{"formula": "free-standing Hf0.5Zr0.5O2 slab (parent phase: polar orthorhombic Pca21, orientation: (001), cation layers: 6)", "case": "polarization along c, alternating Hf and Zr planes, 1×2 supercell, 1 O²⁻ moved from the negative to the positive surface per 53 Å² cell", "xc": "one-shot HSE06 on r²SCAN+rVV10 orbitals and geometries", "remark": "not checked against measurements; it may have no barrier to the lower form; only metastable; the k-mesh can miss a band edge", "ionization energy at the positive polar face [eV]": 8.17, "ionization potential of the negatively polarized surface [eV]": 8.80, "depth of the conduction band minimum below the vacuum level of the positive polar face [eV]": 3.12, "electron affinity E_vac − EC on the side with negative bound polarization charge [eV]": 3.75, "calculated Eg (counting any surface states) [eV]": 5.05}
{"formula": "free-standing ZrO2 slab (parent phase: polar orthorhombic Pca21, orientation: (100), cation layers: 6)", "case": "[001] polar axis, nitrogen replacing surface oxygen, 1 × (2 N for 3 O) per face per 26 Å²", "xc": "one-shot HSE06 on r²SCAN+rVV10 orbitals and geometries", "remark": "this method missed its lab check; the k-mesh can miss a band edge", "bulk-based ionization potential (IP) of the surface with higher E_vac [eV]": 8.31, "depth of the bulk valence band maximum below the lower of the two surface vacuum levels [eV]": 8.27}
{"formula": "a free-standing (111) film of 5 cation layers cut from polar orthorhombic (Pca21) HfO2", "case": "polar axis c, 1×2 cell, with 3 × (OH⁻ added on the positive face and H⁺ added on the negative face) per 90 Å² cell", "xc": "one-shot HSE06 on r²SCAN+rVV10 orbitals and geometries", "remark": "not checked against measurements; sensitive to the arrangement of H; the k-mesh can miss a band edge", "ionization energy at the positive polar face [eV]": 7.10, "ionization potential of the negatively polarized surface [eV]": 6.25, "depth of the conduction band minimum below the vacuum level of the positive polar face [eV]": 1.76, "electron affinity E_vac − EC on the side with negative bound polarization charge [eV]": 0.92, "calculated Eg (counting any surface states) [eV]": 5.34}
{"formula": "free-standing (100)-oriented anatase TiO2 film (I41/amd, 3 cation layers thick)", "case": "no adsorbates", "xc": "one-shot HSE06 on r²SCAN+rVV10 orbitals and geometries", "remark": "not checked against measurements; it may have no barrier to the lower form; only metastable; the k-mesh can miss a band edge", "ionization energy averaged over both surfaces [eV]": 7.97}